Calculated properties

Within r2SCAN+rVV10, cation-anion co-doped ZrO2 (Gd on 6.25% of metal sites, F on 3.12% of anion sites) in the antipolar orthorhombic Pbca phase (σ = 0, single SQS configuration, Zr30Gd2O62F2) is found to have an effective coordination number of F of 3.0 and a mean bond length at F sites of 2.225 Å.